Computed values

compound, symmetry, theory, bulk modulus [GPa]
Ca4SbBr5, #65, r2SCAN+rVV10, 30
RuNbO4, I41md, r2SCAN, 249
LaMnFeSi2, P4/nmm, r2SCAN, 91
CsErZnTe3, #63, r2SCAN+rVV10, 24